First-principles data

r²SCAN on r²SCAN+rVV10 geometries predicts that a surface O atom (bonded to 2 H and Hf; donating an H bond to Cl; 0.2 Å above the adsorbate-free surface's top heavy atom) beside reacted HCl (split into Cl (on Hf) and H (on O)) on hydroxylated m-HfO₂(1̄11) with 2.3 terminal OH, 2.3 bridging OH and 2.3 H₂O per nm² (adsorbate coverage of 0.76 per nm²) (remark: other products may be lower) has a Bader charge of O (ground state) of -1.33 e and a Bader charge of O (with the core hole, counting its charge) of -0.88 e.
r²SCAN on r²SCAN+rVV10 geometries predicts that an O atom (in CH4GaO; bonded to H and Ga, and to Ga of the surface; accepting an H bond from O) of the adsorbed product of the step O-GaMe2* + H2O → O-GaMe(OH)* + CH4 (earlier: GaMe3 binds at O-H and loses Me as CH4) on hydroxylated β-Ga₂O₃(010) at a terminal OH coverage of 5.8 nm⁻² and a bridging OH coverage of 5.8 nm⁻² (adsorbate coverage of 0.73 per nm²) (remark: the product may have lower forms) has a Bader charge of O (ground state) of -1.29 e, a Bader charge of O (with the core hole, counting its charge) of -0.80 e and an adsorbate's gain of Bader electrons with the core hole (which overstates the charge transfer) of 0.25.
DFT-r2SCAN gives the Y_Zr–Cl_O pair in monoclinic ZrO₂ (0 charge state, on the oxygen site with 3 zirconium neighbors between 2.05 and 2.16 Å) a Bader charge of O (one atom 3.3 Å from the defect's centre) of -1.36 e, a Bader charge of O (one atom 3.4 Å from the defect's centre) of -1.37 e, a Bader charge of O (mean over 2 atoms 3.5 Å from the defect's centre) of -1.35 e, a Bader charge of O (one atom 3.6 Å from the defect's centre) of -1.31 e, a Bader charge of O (mean over 2 atoms 3.9 Å from the defect's centre) of -1.33 e and a Bader charge of O (one atom 4.7 Å from the defect's centre) of -1.35 e.
r²SCAN on r²SCAN+rVV10 geometries predicts that a surface O atom (bonded to Si, and to V of the adsorbate; 0.4 Å below the adsorbate-free surface's top heavy atom) beside the adsorbed product of the step O-VO(OiPr)2* + H → O-VO(OiPr)(OCMe2)* + H2 (earlier: VO(OiPr)3 binds at O-H and loses OiPr as iPrOH) on α-cristobalite SiO2(101) with 4.9 single silanols per nm² (coverage 0.61 per nm²) (remark: the product may have lower forms) has a Bader charge of O (ground state) of -1.47 e and a Bader charge of O (with the core hole, counting its charge) of -0.85 e.
r²SCAN on r²SCAN+rVV10 geometries predicts that a surface O atom (bonded to 3 La, and to Al of the adsorbate; 0.3 Å below the adsorbate-free surface's top heavy atom) beside the adsorbed product of the step O-H* + AlMe3 → O-AlMe2* + CH4 on hydroxylated hexagonal La2O3(0001), with 10.0 OH per nm² (coverage 0.83 per nm²) (remark: one of several forms of this termination; the surface is metastable, as it has a lower form; the product may have lower forms; a little less sure, as it converged slowly) has a Bader charge of O (with the core hole, counting its charge) of -0.89 e.
r²SCAN on r²SCAN+rVV10 geometries gives an O atom (in C4H10AlO4; bonded to O and C) of the adsorbed product of the step O-AlMe(OiPr)* + O3 → O-AlMe(OCMe2-OOOH)* (earlier: AlMe2(OiPr) monomer binds at O-H and loses Me as CH4) on hydroxylated α-Al2O3(0001), with 15.3 bridging OH per nm² (coverage 0.73 per nm²) (remark: the product may have lower forms) a Bader charge of O (ground state) of -0.53 e.